the reaction SiH4* → SiH3* + H* on Si-terminated tetragonal MoSi2(112) precovered with 6.5 I per nm², 1.24 nm² cell by harmonic transition-state theory on optB88-vdW//rev-vdW-DF2 (remark: the same calculation in rev-vdW-DF2 missed its lab check on clean surfaces' barriers; the surface itself rearranges; the layer has a lower arrangement that the search missed) → log10 of the forward rate constant in s⁻¹ (200 °C) -3.4, log10 of the forward rate constant in s⁻¹ (300 °C) -0.9, log10 of the forward rate constant in s⁻¹ (400 °C) 0.9
M-phase (P21/c) HfO₂ (001) film with 6 layers of metal ions and vacuum on both sides, 2×1 cell, bare, 2 Al_Hf + 1 V_O per 53 Å² cell, dopants in the second cation layer by one-shot HSE06 on r²SCAN+rVV10 orbitals and geometries (remark: not checked against measurements) → solution energy (taking up corundum and giving off monoclinic HfO2) 0.661 eV per Al
decomposition of surface-bound HCOOH to surface-bound COOH and H on Mo(321) with 2.7 coadsorbed CH₂CHCH₂ per nm², 1.11 nm² of surface per periodic cell by r²SCAN+rVV10//rev-vdW-DF2 (remark: the same calculation in rev-vdW-DF2 missed its lab check on clean surfaces' barriers; the barrier may be too high, as the path starts above the reactants' lowest state; any barrier to entering the layer is left out) → energy of the transition state relative to the gas-phase reactant -1.24 eV
(101) surface of α-cristobalite SiO₂ with 4.9 Q³ silanols/nm², band of the Si-O stretch of OH bonded to Si (mixed with the motion of the slab's own bonds; the lower in wavenumber of 2 such; one mode per cell) at the reacting site after the step O-Ru(C5H5)* + H2O → O-Ru(OH)* + CpH (earlier: RuCp2 binds at O-H and loses Cp as CpH), cell covering 1.6 square nanometres by r²SCAN+rVV10 (remark: the product may have lower forms) → mean length of the stretching bonds 1.627 Å, Cartesian force constant between the bond's two atoms (along the bond) 26.9 eV/Å², share of the named motion in the band 62 %
ordered Hf₀.₅Zr₀.₅O₂ [Pc], carbon-scandium pair (C_O–Sc_Hf), polar orthorhombic phase, Hf and Zr in alternate (001) planes, charge +2, spin 1/2, on the O site with 1 Hf and 2 Zr at a mean 2.11 Å, about C1 symmetry, nucleus: Zr with 7 O at 2.09 to 2.26 Å, 3.21 Å from the atom with the most spin by PBEsol on HSE06 geometries (remark: the isotropic part lacks core polarization) → axial ⁹¹Zr hyperfine coupling b (A∥ = a + 2b) -2.32 MHz
F-passivated 2×1 Si(100) surface with each dimer atom capped by a single F, one impact of a neutral 25 eV F atom, θ = 0°, impact point 0.1 Å from the uppermost Si atom, impact parameter 0.59 Å to an F at +1.5 Å and 0.10 Å to an Si at 0 Å relative to the top, Ts = 0 K, at the instant of maximum projectile force by RPBE on r²SCAN geometries (remark: not checked against measurements; one trajectory, not a mean) → potential energy (relative to the slab at rest and the projectile far away) 7.32 eV
Si2N2O [Cmc21], N on O's site next to O on N's site, charge -1, spin 1/2, about C1 symmetry, nucleus: O with 2 Si at 1.61 to 1.63 Å, 1.61 Å from the atom with the most spin by r²SCAN on HSE06 geometries (remark: this charge is never the stable one; in a test radical the isotropic part was over 25% off the all-electron value) → isotropic ¹⁷O hyperfine coupling a -40.1 MHz, axial ¹⁷O hyperfine coupling b (A∥ = a + 2b) -15.2 MHz
first saddle point for oxidation of the Zn-S bond of Zn(OH)(H₂O)₂-SH, a cluster model of ZnS, by H₂O₂ in water, 3 further explicit waters, etchant at 1 mol/L, multistep oxidation; at this point: Zn-O forms and H transfer by B3LYP-D4/C-PCM → Zn-S distance (bond to the leaving group) 2.281 Å, magnitude of the imaginary frequency 168 cm-1, Zn-O distance (forming bond) 2.364 Å, angle between the forming bond and the bond to the leaving group 95 degrees
a single Re adatom on Pt(111), unreacted with the surface by r²SCAN+rVV10 (remark: this method missed its lab check; the program warned about an electronic state) → binding energy against the free atom (positive if bound) 5.21 eV
wurtzite AlN [P63mc], Zn on Al's site next to Zr on Al's site, charge +1, spin 1/2, about Cs symmetry by PBEsol on HSE06 geometries → net spin on all the Al atoms 0.02 electrons, net spin on all the N atoms 0.91 electrons, net spin on all the Zn atoms 0.06 electrons, net spin on all the Zr atoms 0.01 electrons
bare Cu(100), ordered monolayer of the carboxylic acid C13H23F3O2 (R-COOH → RCOO* + ½ H2, R = 12,12,12-trifluorododecyl), 3.94 molecules per nm², 1 per cell by r²SCAN+rVV10 on rev-vdW-DF2 geometries (remark: not checked against measurements) → reaction energy per molecule (from the uncoated surface and the gas, negative if favourable) -2.24 eV, work function of the uncoated surface 4.66 eV
gas-phase reaction Mo(N(CH3)2)4 + C6H5OH → Mo(OC6H5)(N(CH3)2)3 + HN(CH3)2, second reactant: a molecular model of a phenolic hydroxyl; surface modeled: an oxidised carbon mask, or a resist by transition-state theory with Eckart tunneling on r²SCAN-D4//ωB97X-D3(BJ) (remark: not checked against measurements; overstated, as the saddle lies below the reactants) → log10 of the rate constant in cm³ molecule⁻¹ s⁻¹ (100 °C, high-pressure limit) -13.2, log10 of the rate constant in cm³ molecule⁻¹ s⁻¹ (200 °C, high-pressure limit) -13.7, log10 of the rate constant in cm³ molecule⁻¹ s⁻¹ (300 °C, high-pressure limit) -14.0, log10 of the rate constant in cm³ molecule⁻¹ s⁻¹ (400 °C, high-pressure limit) -14.3
interstitial O near the monoclinic HfO₂(001)/amorphous SiO₂ interface, 0.3 Å into the monoclinic HfO2 from interface 2, bonded to 2 Si at charge +2, bonded to 2 Si at charge -2 by HISS (remark: one site in one model; the defect moves or rebonds away from this site; the same calculation in HSE06 missed its lab check) → transition level above valence band of monoclinic HfO2 (0/-2) 3.06 eV
wurtzite ZnO [P63mc], Cu on Zn's site, charge +1, 2 unpaired electrons, no free-carrier scattering, 1e20 defects/cm³, averaged over directions by HSE06 (partly with r²SCAN force constants) + T-matrix and Boltzmann transport (remark: the same calculation in r2SCAN missed its lab check on dopants that give free carriers; the defect's scattering is probably a little low; leaves out scattering by the defect's spin or reorientation; the change in the bonds probably reaches beyond the atoms calculated; from a small supercell, whose images affect the defect strongly) → reduction of the lattice thermal conductivity at 300 K 33 %, added thermal resistivity at 300 K 9.1 m K/kW
orthorhombic Hf₀.₅Zr₀.₅O₂ thin film between (111)-oriented TiN electrodes, with 5.6 additional oxygen atoms per square nanometer, Ti atom (bonded to 3 N at 2.05 to 2.09 Å and 3 O at 2.13 to 2.18 Å; bonded to the added O; in the electrode's outer plane that the polarization points towards) at interstitial O (1.2 Å outside the electrode's outer plane that the polarization points towards) in a stack by r²SCAN (remark: one small model of the interface; the oxide has a head-to-head domain wall; includes a wider rearrangement of the stack; atoms move off their sites) → Bader charge of Ti (ground state) 1.78 e
gas-phase ion-pair formation e⁻ + As(NH2)(OtBu)2 → As(OtBu)2⁺ + NH2⁻ + e⁻ by r²SCAN-D4//ωB97X-D3(BJ) (remark: not checked against measurements) → thermochemical threshold energy at 0 K 8.71 eV
amorphous In-Ga-Zn oxide (In:Ga:Zn = 5:1:3), O atom (bonded to 1 In and 3 Zn at 1.96 to 2.11 Å), defect-free, quenched sample 6 by r²SCAN with semicore states (remark: such values missed their lab check; a learned potential made the glass) → quadrupole coupling C_Q of ¹⁷O 2.45 MHz
metathesis reaction HfF₄ + GeH₄ → HfHF₃ + GeH₃F in the gas phase by collision-limit rate theory on ωB97M-V//ωB97X-D3(BJ) (remark: not checked against measurements; no saddle was found, and the real rate may be far lower) → log10 of an upper bound on the reaction probability per collision (100 °C, high-pressure limit) -20.8, log10 of an upper bound on the reaction probability per collision (200 °C, high-pressure limit) -16.1, log10 of an upper bound on the reaction probability per collision (300 °C, high-pressure limit) -13.1, log10 of an upper bound on the reaction probability per collision (400 °C, high-pressure limit) -11.0
the reaction SiH3N(CH3)2* → SiH2N(CH3)2* + H* on Si-terminated NiSi2(111) precovered with 1.7 PF3 per nm², 1.15 nm² cell by harmonic transition-state theory on RPBE//rev-vdW-DF2 (remark: an adsorbed state may be short-lived; the barrier may be too high, as the path starts above the reactants' lowest state; the saddle has no imaginary mode on a rigid slab; may be too fast, as any rise to the separated fragments isn't counted) → log10 of the forward rate constant in s⁻¹ (200 °C) 7.2, log10 of the forward rate constant in s⁻¹ (300 °C) 8.1, log10 of the forward rate constant in s⁻¹ (400 °C) 8.6
niobium monocarbide (NbC) [Fm3̄m], vacancy-mediated migration of palladium, substitutional on the C site, paired with V_C by optB86b-vdW on r²SCAN geometries (remark: not checked against measurements; activation energies built on it missed their lab check) → migration barrier (in all three dimensions) 3.02 eV, top of the highest hop in which the guest moves (above the lowest guest-vacancy pair) 2.59 eV
alpha-gallium nitride, lithium-scandium pair (Li_Ga–Sc_Ga), total spin moment of 2 μB in the 0 charge state and 1 μB in the -1 charge state by HSE06 (remark: the spin is unsure) → transition level above valence band (0/-1) 0.62 eV, transition level below conduction band (0/-1) 2.60 eV
perovskite CaTiO₃ with 1 K for Ca and 1 Ta for Ti per 8 formula units, SG P1, 1 SQS cell, unstressed, pc axes a ≤ b ≤ c by PBEsol on r²SCAN+rVV10 geometries (remark: not checked against measurements) → mean Born effective charge of Ca along a 2.44 e, mean Born effective charge of Ca along b 2.43 e, mean Born effective charge of Ca along c 2.50 e, mean Born effective charge of K along a 1.15 e, mean Born effective charge of K along b 1.21 e, mean Born effective charge of K along c 1.09 e
K-doped monoclinic Hf₀.₅Zr₀.₅O₂ (P21/c) with K on 6.25% of cation sites and charge-compensating vacancies on 4.69% of O sites, fully relaxed Hf₁₅Zr₁₅K₂O₆₁ supercell, one special quasi-random structure by r²SCAN+rVV10 → density 7.566 g/cm³, effective polar phonon frequency 340 cm-1
C [Fd-3m], B on C's site next to interstitial H, net spin 0 μB at charge 0 and 1 μB at charge -1 by HSE06 (remark: the pair isn't bound at some charges; from an extrapolated curve; such values missed their lab check) → relaxation energy (charge -1, from the geometry of charge 0) 3.11 eV
alpha-Al2O3 [R-3c], Cl on O's site next to Zr on Al's site, in its lowest form at each charge by DD-r²SCAN (remark: the pair may not be bound; not checked against measurements) → lowest principal value of the elastic dipole (positive if it expands the crystal) (charge +2, Fermi level at the valence band top) 26.9 eV, middle principal value of the elastic dipole (positive if it expands the crystal) (charge +2, Fermi level at the valence band top) 35.7 eV, highest principal value of the elastic dipole (positive if it expands the crystal) (charge +2, Fermi level at the valence band top) 45.4 eV
Rh [Fm-3m], kink in the A step (close-packed, with a square microfacet) on the (111) surface, unreconstructed, from the vicinal (659) surface with kinks 9.3 Å apart and terraces 8.8 Å wide by PBEsol (remark: the same calculation in r2SCAN+rVV10 missed its lab check; not converged with the slab's thickness or the k-mesh) → kink formation energy 225 meV, mean distance between thermal kinks (estimated at 25 °C for independent kinks) 860 nm, mean distance between thermal kinks (estimated at 200 °C for independent kinks) 34 nm, mean distance between thermal kinks (estimated at 400 °C for independent kinks) 6.7 nm
amorphous gallium zinc oxide with an atomic Ga:Zn ratio of 5:1, Ga atom (bonded to 4 O; 2.34 Å from the defect) at interstitial H (charge +1; as a hydroxyl; nearest metals Ga at 2.3 Å, Ga at 2.4 Å, Ga at 2.6 Å, Zn at 2.6 Å and Ga at 3.1 Å) by r²SCAN (remark: not checked against measurements; a learned potential made the glass; without the cell's charged background, about 0.2 eV higher per unit of positive charge; with the core hole its sign may differ) → initial-state Ga 1s binding-energy shift (relative to its element's mean in the defect-free film) 0.31 eV, initial-state Ga 1s binding-energy shift (relative to the same atom without the defect) 0.27 eV
clean m-HfO₂(001), surface Hf atom (bonded to 6 O; 0.9 Å below the adsorbate-free surface's top heavy atom) beside reacted AlMe2(OiPr) (split into C4H10AlO (on Hf and O) and CH3 (on Hf)), surface concentration Γ = 0.95 nm⁻² by r²SCAN ΔSCF on r²SCAN+rVV10 geometries (remark: its lab check passed, but had no case like this; the surface is metastable, as it has a lower form; other products may be lower; less sure for a transition metal in a compound) → core-level Hf 4f7/2 binding-energy shift (relative to the substrate's own line) 0.09 eV, initial-state part of the Hf 4f7/2 shift (relative to the substrate's own line) -0.04 eV, final-state (screening) part of the Hf 4f7/2 shift (relative to the substrate's own line) 0.13 eV
hexagonal La₂O₃, clean (0001) surface, ordered monolayer of the thiol C10H5F17S (R-SH → RS* + H*, R = 1H,1H,2H,2H-perfluorodecyl, H* on a surface anion), 2-molecule cell, 3.74 molecules/nm² by rev-vdW-DF2 (remark: includes a rearrangement of the surface) → number of gauche bonds in the tails 0 per cell, mean number of bonds to the surface 3 per molecule, mean bond length from the molecule's S to the surface's La 3.06 Å
one Xe atom on free-standing monolayer h-BN with a 13-atom hole (the three rings about one B) whose 9 rim atoms each carry one H by HSE06-D3(BJ) on r²SCAN+rVV10 geometries (remark: r2SCAN+rVV10 missed its lab check on the few such cases measured) → adsorption energy (in its physisorption well, negative if bound) -0.246 eV
a free-standing (001) film of 6 cation layers cut from monoclinic (P21/c) HfO2, 2×1 cell, bare, doped with 2 Nd for Hf and 1 O vacancy per 53 Å² cell, dopants in the outermost cation layer by r²SCAN on r²SCAN+rVV10 geometries (remark: not checked against measurements; includes a lasting rearrangement of the host) → solution energy (taking up hexagonal Nd2O3 and giving off monoclinic HfO2) -0.597 eV per Nd, change on doping in the vacuum-level step (face near the dopants minus far face) -1.57 eV
amorphous In-Ga-Zn oxide (In:Ga:Zn = 3:1:1), O atom (bonded to 3 In and 1 Zn at 2.04 to 2.16 Å), defect-free, quenched sample 7 by r²SCAN with semicore states (remark: such values missed their lab check; a learned potential made the glass) → quadrupole coupling C_Q of ¹⁷O 2.75 MHz